tetragonal Mn2Pd4InSb (P4/mmm, #123) by r2SCAN meta-GGA -> ratio of the second-greatest to the greatest of the three principal plasma energies 1, share of sunlight that a flat surface absorbs 39 %, transmittance of daylight through a film 10 nm thick 44 %, plasmonic quality −ε1/ε2 at 633 nm 0.37, reflectance at 633 nm 50 %, contrast of the reflectance between polarisations at 633 nm 4 points
orthorhombic Sc5Bi2 (Cmcm, #63) by r2SCAN meta-GGA -> ratio of the second-greatest to the greatest of the three principal plasma energies 0.97, share of sunlight that a flat surface absorbs 55 %, transmittance of daylight through a film 200 nm thick 0.00 %, plasmonic quality −ε1/ε2 at 555 nm 0.00, reflectance at 555 nm 37 %, contrast of the reflectance between polarisations at 555 nm 3 points